DFT results

Cd<sub>3</sub>Hg<sub>5</sub>Se<sub>8</sub> (space group Pm, no. 6), zinc-on-cadmium substitution (site 1 of 3), 1 of 6 replaced
functional: HSE06
substitution energy: -0.11 eV

Co<sub>8</sub>Ge<sub>5</sub>Si<sub>3</sub> (space group R3, no. 146), palladium-on-cobalt substitution (site 4 of 4), 1 of 16 replaced
functional: SevenNet-0 (machine-learned potential)
substitution energy: 0.16 eV

Co<sub>7</sub>Si (space group Fm-3m, no. 225), antimony-on-silicon substitution, 1 of 4 replaced
functional: r²SCAN
remark: doubtful
substitution energy: 1.77 eV

Ti<sub>3</sub>Sn (space group Pm-3m, no. 221), niobium-on-tin substitution, 1 of 8 replaced
functional: SevenNet-0 (machine-learned potential)
substitution energy: 1.66 eV

paratellurite (tellurium dioxide), yttrium-on-tellurium substitution, 1 of 8 replaced
functional: WC
remark: doubtful: it includes the strain energy of another functional's geometry
substitution energy: -5.61 eV

Cu<sub>2</sub>In<sub>2</sub>Sb (space group C2/m, no. 12), lithium-on-copper substitution, 1 of 12 replaced
functional: LDA
remark: doubtful: it includes the strain energy of another functional's geometry
substitution energy: -1.12 eV

4H(b)-tantalum diselenide, phosphorus-on-selenium substitution (site 1 of 2), 1 of 24 replaced
functional: BEEF-vdW
remark: doubtful: it includes the strain energy of another functional's geometry
substitution energy: 0.69 eV

TaAu5 (space group Amm2), Mo substituting for Ta, 1 in 6
functional: r²SCAN
substitution energy: 0.85 eV

Nb4WC2N3 (space group P3m1), O substituting for C (site 1 of 2), 1 in 8
functional: r²SCAN
substitution energy: -4.07 eV

MgAg2SnS4 (space group P-42m), Zn substituting for Ag, 1 in 8
functional: r²SCAN
substitution energy: -0.51 eV

In2S3 (space group Pbam), P substituting for S (site 2 of 3), 1 in 24
functional: r2SCAN+D3(BJ)-ATM
remark: doubtful: it includes the strain energy of another functional's geometry
substitution energy: 2.10 eV

Fe<sub>2</sub>Al<sub>3</sub>Si (space group Fd-3m, no. 227), platinum-on-iron substitution, 1 of 8 replaced
functional: r²SCAN
remark: doubtful: the cells may be in different spin or electronic states, so their differences needn't come from the stated change
substitution energy: -1.36 eV

Nb<sub>3</sub>TiC<sub>2</sub>Sn<sub>2</sub> (space group P3m1, no. 156), aluminum-on-tin substitution (next to 6 Nb and 6 Sn), 1 of 8 replaced
functional: MS-B86bl
remark: doubtful: it includes the strain energy of another functional's geometry
substitution energy: -0.33 eV

CdB<sub>2</sub>GeO<sub>6</sub> (space group R-3, no. 148), bismuth-on-cadmium substitution, 1 of 4 replaced
functional: MACE-MPA-0 (machine-learned potential)
substitution energy: 0.44 eV

MgGeSn<sub>2</sub>O<sub>6</sub> (space group R3, no. 146), lead-on-tin substitution (site 2 of 2), 1 of 8 replaced
functional: PBEsol
substitution energy: 2.53 eV

HgZn<sub>3</sub>Se<sub>4</sub> (space group P3m1, no. 156), silver-on-mercury substitution, 1 of 4 replaced
functional: r2SCAN+D4
substitution energy: 0.53 eV